Calculated properties

| compound | functional | random-phase approximation (RPA) correction to the energy with respect to the initial structure [meV per atom] | E_RPA − E_RPA(start) [meV per atom] |
|---|---|---|---|
| Zn2SiO4-III | the RPA on two polymorphs | 0.0 | 0.0 |
| 2H-Ge | the RPA on two polymorphs | 0.0 | 0.0 |